DFT results

Calculations on orthorhombic Ag₂AsS₄Tl (I222) with HSE06 (remark: doubtful) yield an enthalpy of formation of -0.24 eV/atom.
With MACE-MPA-0+D3(BJ) (machine-learned potential), we obtain for orthorhombic ordered SrS₀.₂₅Te₀.₆₂₅Se₀.₁₂₅ (Immm) an enthalpy of formation of -1.90 eV/atom.
Calculations on Mn3Fe2Co (Cmm2) with r2SCAN (remark: doubtful: it relaxed to a cell whose proportions differ from the given one's by over 8%) yield an enthalpy of formation of 0.12 eV/atom.
Calculations on rhombohedral ordered Cd₀.₆Hg₀.₂Zn₀.₂S (R3m) with PBEsol yield an enthalpy of formation of -0.57 eV/atom.